{"formula": "In_i near the a-HfO2/a-InGaZn4O7 interface", "case": "2.7 Å into the amorphous HfO2 from interface 1, bonded to 5 O at charge +3, bonded to 2 Hf + 3 O at charge +1", "xc": "HSE06", "remark": "one site in one model; this method missed its lab check", "Fermi contact coupling of 115In at the atom carrying the most spin, charge state +2 [MHz]": 8180.9}
{"formula": "Zn_i at the a-SiO2/a-InGaZnO4 interface (model no. 2)", "case": "distance to interface 1 = 0.7 Å, in a-SiO2, CN(O) = 4 at q = +2, CN(O) = 4 at q = 0", "xc": "HSE06", "remark": "one site in one model; this method missed its lab check", "Fermi contact coupling of 115In at the atom carrying the most spin, charge state +1 [MHz]": 10044.4}